- LiPd2Cu (R-3m): r²SCAN ρ(300 K) 4 μΩ cm